First-principles data

[DFT (r2SCAN)] Nb3 Zn1 in Pm-3m, no. 221: unscreened plasma energy of the conduction electrons = 6.31 eV, energy of the lowest plasmon mode = 19.42 eV, solar absorptance αs (opaque) = 37 %, luminous transmittance of a 10 nm thick film = 15 %, ⟨ε2^inter⟩ (800–2500 nm) = 30
[DFT (r2SCAN)] Bi1 Pd3 Sr2 in R-3m, no. 166: unscreened plasma energy of the conduction electrons = 4.29 eV, unscreened plasma energy (minimum over polarisation directions) = 3.59 eV, energy of the lowest plasmon mode = 10.17 eV, −ε′/ε″ (633 nm) = 0.43, solar absorptance αs (opaque) = 39 %, luminous transmittance of a 10 nm thick film = 37 %
[DFT (r2SCAN)] Ag4 La1 Zn1 in F-43m, no. 216: unscreened plasma energy of the conduction electrons = 4.18 eV, energy of the lowest plasmon mode = 9.89 eV, −ε′/ε″ (633 nm) = 0.64, solar absorptance αs (opaque) = 36 %, luminous transmittance of a 10 nm thick film = 26 %, ⟨ε2^inter⟩ (800–2500 nm) = 42
[DFT (r2SCAN)] Al11 Y1 in I4_1/amd, no. 141: unscreened plasma energy of the conduction electrons = 5.69 eV, unscreened plasma energy (minimum over polarisation directions) = 5.16 eV, energy of the lowest plasmon mode = 15.00 eV, −ε′/ε″ (633 nm) = 1.6, solar absorptance αs (opaque) = 14 %, luminous transmittance of a 10 nm thick film = 10 %
[DFT (r2SCAN)] YPt5Al2 in I4/mmm: unscreened plasma energy of the conduction electrons = 4.13 eV, unscreened plasma energy (minimum over polarisation directions) = 4.05 eV, energy of the lowest plasmon mode = 16.27 eV, solar absorptance αs (opaque) = 46 %, luminous transmittance of a 10 nm thick film = 20 %, hyperbolic window width = 0.00 eV
[DFT (r2SCAN)] Cr2 P1 Pt8 in P4/mmm, no. 123: unscreened plasma energy of the conduction electrons = 4.03 eV, unscreened plasma energy (minimum over polarisation directions) = 2.97 eV, −ε′/ε″ (633 nm) = 0.15, solar absorptance αs (opaque) = 36 %, luminous transmittance of a 10 nm thick film = 15 %, hyperbolic window width = 0.00 eV
[DFT (r2SCAN)] C4 Ta3 Ti1 in Pm-3m, no. 221: unscreened plasma energy of the conduction electrons = 7.29 eV, energy of the lowest plasmon mode = 23.75 eV, −ε′/ε″ (633 nm) = 0.42, solar absorptance αs (opaque) = 38 %, luminous transmittance of a 10 nm thick film = 49 %, ⟨ε2^inter⟩ (800–2500 nm) = 9.2
[DFT (r2SCAN)] Ni3 Pt3 Zr2 in Pmmm, no. 47: unscreened plasma energy of the conduction electrons = 2.24 eV, unscreened plasma energy (minimum over polarisation directions) = 1.90 eV, energy of the lowest plasmon mode = 14.22 eV, solar absorptance αs (opaque) = 41 %, luminous transmittance of a 10 nm thick film = 10 %, hyperbolic window width = 0.00 eV
[DFT (r2SCAN)] Au8 Cu3 in C2/m, no. 12: unscreened plasma energy of the conduction electrons = 7.95 eV, unscreened plasma energy (minimum over polarisation directions) = 7.41 eV, −ε′/ε″ (633 nm) = 1.3, solar absorptance αs (opaque) = 22 %, luminous transmittance of a 10 nm thick film = 44 %, hyperbolic window width = 0.00 eV
[DFT (r2SCAN)] ordered Y3CTe0.5Se1.5 in C2/m, no. 12: unscreened plasma energy of the conduction electrons = 2.68 eV, unscreened plasma energy (minimum over polarisation directions) = 2.25 eV, energy of the lowest plasmon mode = 16.56 eV, solar absorptance αs (opaque) = 69 %, luminous transmittance of a 10 nm thick film = 59 %, hyperbolic window width = 0.01 eV
[DFT (r2SCAN)] Ag8 Sn1 Zn2 in C2/m, no. 12: unscreened plasma energy of the conduction electrons = 6.24 eV, unscreened plasma energy (minimum over polarisation directions) = 6.15 eV, −ε′/ε″ (633 nm) = 0.77, solar absorptance αs (opaque) = 26 %, luminous transmittance of a 10 nm thick film = 23 %, hyperbolic window width = 0.00 eV
[DFT (r2SCAN)] ordered Sr0.5Ca0.5RuSi2 in Pm, no. 6: unscreened plasma energy of the conduction electrons = 3.72 eV, unscreened plasma energy (minimum over polarisation directions) = 2.76 eV, energy of the lowest plasmon mode = 16.13 eV, solar absorptance αs (opaque) = 52 %, luminous transmittance of a 10 nm thick film = 34 %, hyperbolic window width = 0.00 eV
[DFT (r2SCAN)] Cu8 Ge2 Si1 in Immm, no. 71: unscreened plasma energy of the conduction electrons = 6.01 eV, unscreened plasma energy (minimum over polarisation directions) = 5.44 eV, energy of the lowest plasmon mode = 16.59 eV, −ε′/ε″ (633 nm) = 0.56, solar absorptance αs (opaque) = 33 %, luminous transmittance of a 10 nm thick film = 37 %
[DFT (r2SCAN)] TiCu4ZnGa2 in P4/mmm: unscreened plasma energy of the conduction electrons = 4.91 eV, unscreened plasma energy (minimum over polarisation directions) = 3.94 eV, energy of the lowest plasmon mode = 14.83 eV, −ε′/ε″ (633 nm) = 0.13, solar absorptance αs (opaque) = 38 %, luminous transmittance of a 10 nm thick film = 19 %
[DFT (r2SCAN)] Co1 Mn1 Ru1 Sb1 in F-43m, no. 216: unscreened plasma energy of the conduction electrons = 4.26 eV, energy of the lowest plasmon mode = 20.87 eV, solar absorptance αs (opaque) = 52 %, luminous transmittance of a 10 nm thick film = 22 %, ⟨ε2^inter⟩ (800–2500 nm) = 10
[DFT (r2SCAN)] B2 Ca1 Pd6 Pt1 Sr2 in R-3m, no. 166: unscreened plasma energy of the conduction electrons = 2.62 eV, unscreened plasma energy (minimum over polarisation directions) = 2.02 eV, energy of the lowest plasmon mode = 9.68 eV, −ε′/ε″ (633 nm) = 0.10, solar absorptance αs (opaque) = 42 %, luminous transmittance of a 10 nm thick film = 29 %